AlN, N antisite on the Al site (N_Al), charge +1, spin 1/2, about Cs symmetry, nucleus: N with 3 Al at 1.81 to 1.82 Å, 2.53 Å from the atom with the most spin by DFT-HSE06 → net p-electron spin within the atom's projector augmented-wave sphere 0.063 electrons
the reaction Ru(PF2)(PF3)* → Ru(PF3)* + PF2* on Ru(0001) by RPBE//rev-vdW-DF2 (remark: this method puts whole depositions too far uphill; a bond is so stretched that an adsorbate may be little more than its pieces; a ligand is bound by another atom than usual) → reaction energy relative to isolated adsorbed species, without coadsorbate interactions -0.02 eV
aqueous conversion of [La(C2H6O7P2)(H2O)6]⁺ (square antiprismatic, singlet, ligand bound by 2 phosphoryl O, protonated at alcohol O and phosphoryl O ×2) to [La(C2H6O7P2)(H2O)5]⁺ (dodecahedral, singlet, ligand bound by 1 alcohol OH and 2 phosphoryl O, protonated at coordinated alcohol O and phosphoryl O ×2), balanced by liquid water; ligand, in any protonation state: 1-hydroxyethane-1,1-diphosphonate by LC-ωPBE-D3(BJ)/SMD//B3LYP-D4 with no outer waters (remark: not checked against measurements) → ΔG°(25 °C) 3.6 kJ mol⁻¹
gas-phase reaction AlH2(N(CH3)2) → AlH(N(CH3)2) + H by optB88-vdW//PBE0-D3(BJ) (remark: not checked against measurements) → ΔH_r(T = 298 K) 350.4 kJ mol⁻¹
amorphous indium gallium zinc oxide with an atomic ratio of In:Ga:Zn = 4:1:1, O atom (bonded to 3 In and 1 Zn; 2.82 Å from the defect) at an O vacancy holding two H (charge 0; as two H on metals; the missing O was bonded to 2 In, 1 Ga and 1 Zn; nearest metals Ga at 2.0 Å, In at 2.4 Å, Zn at 2.4 Å, In at 2.5 Å and In at 3.2 Å) by DFT-r2SCAN (remark: not checked against measurements; a learned potential made the glass; with the core hole its sign may differ) → O 1s XPS binding energy shift (initial-state approximation) referenced to the mean of all O sites in the defect-free film 0.25 eV, initial-state contribution to the O 1s binding energy shift, referenced to the same atom with no defect present 0.09 eV
wurtzite AlN with 25% In on the cation sublattice, fully relaxed, single Al36In12N48 SQS by DFT-r2SCAN (remark: the same calculation in r2SCAN+rVV10 missed its lab check) → ordinary component of the high-frequency dielectric tensor, E ⊥ c 4.78, ε∞ (E ∥ c) 4.99
Rh(cyclo[C(CHCH3)CHCHCHCH])(chd) adsorbed on Rh(111), chd: 1,3-cyclohexadiene by rev-vdW-DF2 (remark: this method missed its lab check) → ΔE_f (vs. Rh(s), CH4(g), H2(g)) 10.59 eV
polar orthorhombic ZrO2, interstitial Pd (Pd_i) by DFT-HSE06 (remark: a further charge may be stable; a lower state may be missing; this method missed its lab check) → highest stable defect charge state 4 e, lowest thermodynamically stable charge state 0.00 e
methylated amorphous SiO2 (a model of SiOCH), with 2.8 Si-CH3 and 1.4 OH per nm², reaction [C2H3O2]* + CoCp2 → C5H5* + [C2H3O2]Co(C5H5) (CoCp2 = bis(cyclopentadienyl)cobalt) at a full inhibitor layer of acetic acid (bound by AcOH + OH* → C2H3O2* + H2O; 0.7 per nm²), 1.45 nm² cell by optB88-vdW//r²SCAN+rVV10 (remark: not checked against measurements; one patch of a glass that a learned potential made; the by-product is still bonded; the slab may have a lower form) → reaction energy to the intermediate prior to byproduct loss, referenced to infinitely separated reactants 0.88 eV
BiCl3 on the bare copper (111) surface, molecular adsorption, coverage 1.14 nm⁻² by rev-vdW-DF2 (remark: the same calculation in r2SCAN+rVV10 missed its lab check; at best metastable, as a reacted form is lower in r2SCAN+rVV10) → adsorption energy (negative if bound) -0.53 eV
gas-phase EI fragmentation pathway CoFCl + e⁻ → CoCl + F⁺ + 2e⁻ by ωB97M-V//ωB97X-D3(BJ) (remark: not checked against measurements) → thermochemical threshold E_th(0 K) 22.39 eV
amorphous oxide of In and Ga in the atomic ratio 1:2, O atom (bonded to 1 In and 2 Ga; to 3 Ga without the defect; 3.57 Å from the defect) at interstitial H (charge -1; as a hydroxyl; nearest metals Ga at 2.5 Å, In at 2.6 Å, Ga at 2.7 Å, In at 2.7 Å and In at 3.5 Å) by DFT-r2SCAN (remark: not checked against measurements; a learned potential made the glass; metals trap two of the electrons, and in HSE06 such forms are almost never as stable as charge +1; includes a lasting rearrangement of the glass; without the cell's charged background, about 0.2 eV higher per unit of positive charge; with the core hole its sign may differ) → O 1s XPS binding energy shift (initial-state approximation) referenced to the mean of all O sites in the defect-free film -0.87 eV, initial-state contribution to the O 1s binding energy shift, referenced to the same atom with no defect present -1.51 eV
Re on Hf's site beside a vacancy of S in free-standing monolayer 1T-HfS2 by r²SCAN+rVV10 (remark: a further charge may be stable) → thermodynamically stable charge state with the Fermi level at mid-gap 1 e
reduced-density amorphous InGaZnO4 (ρ = 5.53 g cm⁻³), Ga atom (bonded to 4 O; 4.00 Å from the defect) at interstitial H (charge +1; as a hydroxyl; nearest metals Ga at 2.4 Å, In at 2.7 Å, Ga at 2.8 Å, Zn at 2.9 Å and Ga at 2.9 Å) by DFT-r2SCAN (remark: such values missed their lab check; a learned potential made the glass) → quadrupole interaction constant C_Q of the ⁷¹Ga nucleus 12.9 MHz, quadrupolar asymmetry parameter η_Q 0.73
bare monoclinic HfO2(-111), etch step *HfBr + HBr(g) → *HfBr-Br + H (on 1 O) (HBr splitting its H-Br bond; once the site has reacted with 1 HBr), 1.31 nm² cell by ωB97M-V//r²SCAN+rVV10 (remark: not checked against measurements; other bonds change too; the product isn't quite the equation's) → reaction energy from the separated reactants to the product -1.08 eV
(Sr, Sn) co-doped layered hexagonal AlN with 4.17% Sr and 4.17% Sn on the cation sites, layers held flat, fully relaxed, single Al44Sr2Sn2N48 SQS by DFT-PBEsol (remark: not checked against measurements) → energy difference from the wurtzite phase, E − E_wurtzite 228.9 meV per formula unit
aluminum (111) surface, bare before adsorption, with 7.3 × 10¹⁴ N atoms/cm² adsorbed, reaction N(g) → N(surface), 0.83 nm² surface cell by rev-vdW-DF2//r²SCAN+rVV10 (remark: r2SCAN+rVV10 missed its lab check; a rebuilt layer, which a real surface needn't reach) → mean energy of reaction for building up this coverage from zero -6.80 eV
amorphous indium gallium zinc oxide with an atomic ratio of In:Ga:Zn = 1:1:2, Ga atom (bonded to 4 O; 3.88 Å from the defect) at an O vacancy holding two H (charge 0; as two H on metals; the missing O was bonded to 2 In and 2 Zn; nearest metals Zn at 1.8 Å, In at 2.2 Å, In at 2.4 Å, Zn at 3.0 Å and Ga at 3.4 Å) by DFT-r2SCAN (remark: such values missed their lab check; a learned potential made the glass) → quadrupole interaction constant C_Q of the ⁷¹Ga nucleus 21.2 MHz, quadrupolar asymmetry parameter η_Q 0.35
Al2O3 on Al0.25Ga0.75N(0001), Al atom (bonded to 4 O at 1.74 to 1.83 Å; 3.4 Å from the defect's centre; 1.9 Å into the amorphous Al2O3 from the interface at the N face (000-1) of Al0.25Ga0.75N) at an O vacancy (charge +2; 2.9 Å into the amorphous Al2O3 from the interface at the N face (000-1) of Al0.25Ga0.75N) in a stack by HSE06 ΔSCF (remark: atoms' shifts narrowly missed their lab check; one small model of the interface; the glass has partly ordered; includes a wider rearrangement of the stack; atoms move off their sites; the frozen core made Al's shifts 12% off in test molecules) → Al 2p chemical shift relative to the same atom in the absence of the defect 1.93 eV
NbC in Fm-3m, Mo_i migration by DFT-r2SCAN → net atomic charge of Mo from Bader analysis, lowest-energy state 0.76 e, local magnetic moment on Mo in the most stable configuration 0.0 Bohr magnetons, defect relaxation volume in the ground state 25.6 Å³, minimum Mo-C distance in the ground state 1.98 Å, minimum Mo-Nb distance in the ground state 2.22 Å
amorphous In-Ga-Zn oxide (In:Ga:Zn = 2:3:1), O atom (neighbours Ga at 1.81 Å (which has 4 O), Ga at 1.84 Å (4 O), In at 2.45 Å (5 O); 2.97 Å from the defect) at an O vacancy (charge +1; the missing O was bonded to 2 In and 2 Ga; nearest metals In at 2.0 Å, In at 2.4 Å, Ga at 2.4 Å, Ga at 2.7 Å and Zn at 3.1 Å) by DFT-r2SCAN (remark: a learned potential made the glass; it may ionize in a larger cell; this form is never the stable one in HSE06) → s-channel spin population in the atom's projector augmented-wave sphere 0.006 electrons, α minus β p-electron population in the atom's PAW sphere 0.035 electrons
a-SiO2 on a-InGaZnO4 (model 2), Zn atom (bonded to 4 O at 1.86 to 2.05 Å; 6.5 Å into the amorphous InGaZnO4 from the interface) in a stack by HSE06 ΔSCF (remark: atoms' shifts narrowly missed their lab check; one small model of the interface) → Zn 2p XPS peak shift towards higher binding energy from the average position inside the amorphous InGaZnO4 0.03 eV
aqueous conversion of [Sb(C4H4O6)(OH)(H2O)] (seesaw, singlet, ligand bound by 1 alcohol O and 1 carboxyl O, protonated at alcohol O and carboxyl O) to [Sb(C4H4O6)(OH)] (trigonal pyramidal, singlet, ligand bound by 1 alcohol O and 1 carboxyl O, protonated at alcohol O and carboxyl O), balanced by liquid water; ligand, in any protonation state: L-tartrate by PBE0-D3(BJ)/SMD//B3LYP-D4 with no outer waters (remark: not checked against measurements) → ΔG°(25 °C) -1.7 kJ mol⁻¹
rhombohedral perovskite LaAlO3, oxygen–lanthanum divacancy (V_O–V_La), most stable geometry for each charge state by DFT-HSE06 (remark: rough, as the host's stress is far from linear; the supercell may bias an open shell's anisotropy; not checked against measurements) → P_min (q = 0), lowest principal value of the elastic dipole tensor P_ij (P > 0 for expansion) -3.9 eV, intermediate eigenvalue of the elastic dipole tensor in charge state 0 (positive for lattice expansion) -0.2 eV, highest principal component of the elastic dipole tensor, P_max (charge state 0, positive for expansion of the host) 1.8 eV